Calculated properties

Q: What does r2SCAN molecular dynamics give for one impact of a neutral 25 eV Kr atom on ML MoS2 (incident along the normal, on a line that passes 1.44 Å from S at the top and 1.89 Å from S at the top, slab at 0 K) (remark: one trajectory, not a mean)?
A: The maximum depth d_max of Kr below the topmost host atom (negative above it) is 0.19 Å, the distance of closest approach between the projectile and any Mo atom is 2.38 Å, the distance of closest approach between the projectile and any S atom is 2.07 Å, the energy of the most energetic S recoil in the target is 1.89 eV and the energy of the most energetic Mo recoil in the target is 3.11 eV.